Calculated properties

Crystal, Symmetry, Functional, Remark, Result
Cr2NiCu, #123, HSE03, -, density of states within about 0.4 eV of the Fermi level 0.722 states/eV per atom; spin polarisation near the Fermi level -1.51 %; largest spin moment on one atom 3.168 μB
Li4MnPd5, P4/mmm, HSE06, not the ground state, formation energy -0.58 eV per atom
Ta3Pd, #223, HSE06, without LO-TO splitting, highest zone-center phonon frequency 268 cm⁻¹
Fe3GaTl2, P4/mmm, MACE-MPA-0 (machine-learned potential), -, formation energy 0.44 eV per atom